Simulation summary

Task: estimate the rev-vdW-DF2 result for Ta(NH)Br₅* → Ta(NH)Br₄* + Br* on the N-terminated ε-TaN(10-11) surface.
Answer: breaking Ta-Br bond distance at the TS 3.17 Å, magnitude of the imaginary frequency at the transition state in the rigid-slab approximation 50 cm^-1, Q_ads^TS (Bader, net) -1.64 e and ΔE_ZPE‡ for the forward reaction 0.00 eV